First-principles data

crystal & system & method & remark & result \\
\hline
a-InGaZnO (In:Ga:Zn = 1:2:1) & O atom (neighbours Ga at 1.85 Å (which has 4 O), Ga at 1.86 Å (5 O), In at 2.23 Å (6 O)), defect-free, quenched sample 1, 1 eV broadening, energy scale calibrated to ZnO's measured peak & r2SCAN with half a core hole & not checked against measurements; a learned potential made the glass & peak absorption cross section at the oxygen K edge (1st peak out of 2) 0.94 Mb; σ$_{peak}$ (O K-edge, 2nd of 2 peaks) 1.13 Mb \\
a-InGaZnO (In:Ga:Zn = 2:1:1) & O atom (neighbours In at 2.07 Å (which has 5 O), In at 2.15 Å (6 O), In at 2.17 Å (5 O)), defect-free, quenched sample 2, 1 eV broadening, energy scale calibrated to ZnO's measured peak & LAK with a full core hole on r2SCAN geometries & not checked against measurements; a learned potential made the glass & peak absorption cross section at the oxygen K edge (1st peak out of 3) 0.91 Mb; σ$_{peak}$ (O K-edge, 2nd of 3 peaks) 0.79 Mb; O K-edge NEXAFS cross section at the 3rd of 3 maxima 0.39 Mb \\
low-density amorphous InGaZnO$_4$ (4.75 g/cm³) & O atom (of a hydroxyl; neighbours Zn at 2.21 Å (which has 4 O), In at 2.26 Å (6 O), In at 2.43 Å (6 O); H at 0.973 Å; 0.97 Å from the defect) at interstitial H (charge +1; as a hydroxyl; nearest metals Zn at 2.6 Å, In at 2.6 Å, In at 2.7 Å, Ga at 3.3 Å and Ga at 3.6 Å), 1 eV broadening, energy scale calibrated to ZnO's measured peak & r2SCAN with a full core hole & not checked against measurements; a learned potential made the glass; includes a lasting rearrangement of the glass & peak absorption cross section at the oxygen K edge (1st peak out of 2) 1.72 Mb; σ$_{peak}$ (O K-edge, 2nd of 2 peaks) 0.40 Mb \\
a-InGaZnO (In:Ga:Zn = 3:1:2) & O atom (neighbours Ga at 1.85 Å (which has 5 O), Zn at 1.97 Å (4 O), Zn at 2.02 Å (4 O), In at 2.25 Å (4 O); 2.87 Å from the defect) at an O vacancy (charge 0; the missing O was bonded to 2 In and 1 Ga; nearest metals In at 1.5 Å, In at 1.6 Å, Ga at 2.9 Å, Ga at 3.1 Å and In at 3.4 Å), 1 eV broadening, energy scale calibrated to ZnO's measured peak & r2SCAN with a full core hole & not checked against measurements; a learned potential made the glass; it may ionize in a larger cell; includes a lasting rearrangement of the glass & peak absorption cross section at the oxygen K edge (1st peak out of 3) 0.94 Mb; σ$_{peak}$ (O K-edge, 2nd of 3 peaks) 0.62 Mb; O K-edge NEXAFS cross section at the 3rd of 3 maxima 0.62 Mb \\
a-InGaZnO (In:Ga:Zn = 1:1:4) & O atom (neighbours Zn at 1.95 Å (which has 4 O), In at 2.09 Å (5 O), In at 2.15 Å (6 O), Zn at 2.31 Å (5 O)), defect-free, quenched sample 1, 1 eV broadening, energy scale calibrated to ZnO's measured peak & LAK with a full core hole on r2SCAN geometries & not checked against measurements; a learned potential made the glass & peak absorption cross section at the oxygen K edge (1st peak out of 4) 0.94 Mb; σ$_{peak}$ (O K-edge, 2nd of 4 peaks) 0.92 Mb; O K-edge NEXAFS cross section at the 3rd of 4 maxima 0.35 Mb; O K-edge XAS intensity at the top of peak 4 of 4 (as a cross section) 0.39 Mb \\
a-InGaZnO (In:Ga:Zn = 4:1:1) & O atom (neighbours Ga at 1.95 Å (which has 5 O), In at 2.15 Å (6 O), In at 2.19 Å (5 O), In at 2.31 Å (6 O)), defect-free, quenched sample 2, 1 eV broadening, energy scale calibrated to ZnO's measured peak & r2SCAN with half a core hole & not checked against measurements; a learned potential made the glass & peak absorption cross section at the oxygen K edge (1st peak out of 2) 0.97 Mb; σ$_{peak}$ (O K-edge, 2nd of 2 peaks) 1.22 Mb \\
amorphous In-Ga-Zn oxide (In:Ga:Zn = 4:2:3) & mean spectrum of 8 random O atoms, defect-free, quenched sample 1, 1 eV broadening, energy scale calibrated to ZnO's measured peak & r2SCAN with a full core hole & not checked against measurements; a learned potential made the glass & peak absorption cross section at the oxygen K edge (1st peak out of 2) 0.94 Mb; σ$_{peak}$ (O K-edge, 2nd of 2 peaks) 0.70 Mb \\
amorphous In-Ga-O with In:Ga = 1:1 & O atom (neighbours Ga at 1.87 Å (which has 4 O), In at 2.04 Å (4 O), In at 2.20 Å (4 O); 2.53 Å from the defect) at an O vacancy (charge 0; the missing O was bonded to 3 In; nearest metals In at 1.8 Å, In at 2.0 Å, In at 2.0 Å, Ga at 3.2 Å and In at 3.6 Å), 1 eV broadening, energy scale calibrated to ZnO's measured peak & r2SCAN with a full core hole & not checked against measurements; a learned potential made the glass & peak absorption cross section at the oxygen K edge (1st peak out of 3) 0.80 Mb; σ$_{peak}$ (O K-edge, 2nd of 3 peaks) 0.82 Mb; O K-edge NEXAFS cross section at the 3rd of 3 maxima 0.41 Mb \\
a-InGaZnO (In:Ga:Zn = 1:1:2) & O atom (neighbours Zn at 1.83 Å (which has 4 O), Zn at 1.91 Å (4 O), Zn at 1.92 Å (4 O)), defect-free, quenched sample 1, 1 eV broadening, energy scale calibrated to ZnO's measured peak & r2SCAN with a full core hole & not checked against measurements; a learned potential made the glass & peak absorption cross section at the oxygen K edge (1st peak out of 4) 0.78 Mb; σ$_{peak}$ (O K-edge, 2nd of 4 peaks) 0.92 Mb; O K-edge NEXAFS cross section at the 3rd of 4 maxima 0.76 Mb; O K-edge XAS intensity at the top of peak 4 of 4 (as a cross section) 0.48 Mb \\
a-InGaZnO (In:Ga:Zn = 5:1:6) & mean spectrum of 8 random O atoms, defect-free, quenched sample 2, 1 eV broadening, energy scale calibrated to ZnO's measured peak & r2SCAN with half a core hole & not checked against measurements; a learned potential made the glass & peak absorption cross section at the oxygen K edge (1st peak out of 2) 0.99 Mb; σ$_{peak}$ (O K-edge, 2nd of 2 peaks) 0.85 Mb \\
amorphous In-Zn-O with In:Zn = 1:3 & O atom (neighbours Zn at 1.88 Å (which has 4 O), Zn at 2.07 Å (5 O), Zn at 2.14 Å (4 O), In at 2.22 Å (5 O)), defect-free, quenched sample 1, 1 eV broadening, energy scale calibrated to ZnO's measured peak & r2SCAN with half a core hole & not checked against measurements; a learned potential made the glass & peak absorption cross section at the oxygen K edge (1st peak out of 4) 0.90 Mb; σ$_{peak}$ (O K-edge, 2nd of 4 peaks) 0.76 Mb; O K-edge NEXAFS cross section at the 3rd of 4 maxima 0.79 Mb; O K-edge XAS intensity at the top of peak 4 of 4 (as a cross section) 0.78 Mb \\
a-InGaZnO (In:Ga:Zn = 5:1:3) & O atom (neighbours Ga at 1.90 Å (which has 5 O), Zn at 2.00 Å (4 O), In at 2.22 Å (5 O), In at 2.30 Å (5 O)), defect-free, quenched sample 3, 1 eV broadening, energy scale calibrated to ZnO's measured peak & LAK with a full core hole on r2SCAN geometries & not checked against measurements; a learned potential made the glass & peak absorption cross section at the oxygen K edge (1st peak out of 2) 1.29 Mb; σ$_{peak}$ (O K-edge, 2nd of 2 peaks) 0.76 Mb \\
a-Ga$_2$O$_3$ & O atom (neighbours Ga at 1.79 Å (which has 4 O), Ga at 1.79 Å (4 O)), defect-free, quenched sample 2, 1 eV broadening, energy scale calibrated to ZnO's measured peak & r2SCAN with a full core hole & not checked against measurements; a learned potential made the glass & peak absorption cross section at the oxygen K edge (1st peak out of 3) 1.26 Mb; σ$_{peak}$ (O K-edge, 2nd of 3 peaks) 0.60 Mb; O K-edge NEXAFS cross section at the 3rd of 3 maxima 0.45 Mb \\
amorphous In2O3 & O atom (neighbours In at 2.08 Å (which has 5 O), In at 2.14 Å (6 O), In at 2.18 Å (6 O), In at 2.41 Å (6 O)), defect-free, quenched sample 1, 1 eV broadening, energy scale calibrated to ZnO's measured peak & r2SCAN with a full core hole & not checked against measurements; a learned potential made the glass & peak absorption cross section at the oxygen K edge (1st peak out of 2) 1.30 Mb; σ$_{peak}$ (O K-edge, 2nd of 2 peaks) 0.75 Mb \\
a-InGaZnO (In:Ga:Zn = 1:3:2) & O atom (neighbours Ga at 1.87 Å (which has 4 O), Zn at 1.90 Å (4 O), Zn at 1.96 Å (4 O), Zn at 1.98 Å (4 O)), defect-free, quenched sample 1, 1 eV broadening, energy scale calibrated to ZnO's measured peak & LAK with a full core hole on r2SCAN geometries & not checked against measurements; a learned potential made the glass & peak absorption cross section at the oxygen K edge (1st peak out of 2) 1.18 Mb; σ$_{peak}$ (O K-edge, 2nd of 2 peaks) 0.65 Mb \\
amorphous In-Ga-O with In:Ga = 3:1 & O atom (neighbours In at 2.12 Å (which has 5 O), In at 2.13 Å (5 O), In at 2.21 Å (5 O), In at 2.44 Å (6 O); 1.59 Å from the defect) at an O vacancy (charge +2; the missing O was bonded to 3 In; nearest metals In at 2.3 Å, In at 2.4 Å, In at 2.5 Å, In at 2.8 Å and Ga at 3.7 Å), 1 eV broadening, energy scale calibrated to ZnO's measured peak & r2SCAN with half a core hole & not checked against measurements; a learned potential made the glass & peak absorption cross section at the oxygen K edge (1st peak out of 4) 1.42 Mb; σ$_{peak}$ (O K-edge, 2nd of 4 peaks) 0.73 Mb; O K-edge NEXAFS cross section at the 3rd of 4 maxima 0.66 Mb; O K-edge XAS intensity at the top of peak 4 of 4 (as a cross section) 0.44 Mb \\